First-principles data

At the RPBE//r2SCAN+rVV10 level, the etch step (*Si)Si(OH)3 + H2O(g) + H2O(g) → *SiH + H2O(g) + Si(OH)4(g) (H2O breaking the last Si-Si back bond, with a second H2O as the proton's relay; once the site has reacted with 2 H2O) on Si(111), with one H on each top Si atom (1.15 nm² cell) (remark: r2SCAN+rVV10 missed its lab check on barriers; may include the relief of strain in an etched pit) shows a reverse barrier (from an intermediate) of 2.66 eV.